First-principles data

crystal	space group	system	method	calculated bandgap energy [eV]	experiment
Li$_2$Ga$_2$Se$_3$Te	C2, No. 5	-	HSE06	2.95	-
Ba$_2$SrAl$_2$As$_4$	C2/m, No. 12	-	HSE06	0.82	-
Ga$_2$Te$_3$	I4$_1$md, No. 109	lattice fixed to that of In$_2$Te$_3$	Hartree-Fock	7.05	unstrained Ga2Te3 (defect zincblende, F-43m): band gap 1.35 eV
Ba$_2$TlSbO$_6$	I4/m, No. 87	-	HSE12s+SOC	1.86	-
TaMo$_3$	Immm, No. 71	under +3% shear between [010] and [001]	HSE06	0.00	-
InAl$_2$Ga$_3$N$_6$	P1, No. 1	-	HSE12s	3.57	-
Y$_2$Cu$_2$Te	P$\bar{6}$m2, No. 187	-	HSEsol	0.00	-
Mg$_2$HfIn	C2/m, No. 12	-	OFR2	0.00	-
Li$_2$ZnBr$_4$	P$\bar{4}$2m, No. 111	-	r²SCAN	4.28	-
ordered Ba$_{0.5}$Sr$_{0.5}$Te	P4/mmm, No. 123	at 1 gigapascals	HSE06	2.33	-
MgCdSSe	R3m, No. 160	(0001) in-plane biaxial strain of -1.5%	HSE06	2.29	-
GaSeBr	P2$_1$/m, No. 11	lattice fixed to that of GaSeCl	DD-RSH-CAM	3.37	-
LiZrIrPb	F$\bar{4}$3m, No. 216	lattice fixed to that of LiZrIrSn	PBEsol+SOC	1.39	-
Y$_3$Rh$_2$Ag	P4/mmm, No. 123	(001) in-plane biaxial strain of +0.75%	HSE06	0.00	-
KGaGe	P63/mmc	-	HSE06	0.73	-
thortveitite (Sc$_2$Si$_2$O$_7$)	C2/m, No. 12	+2.4% biaxial strain parallel to (001), zero out-of-plane strain	optB88-vdW	4.11	-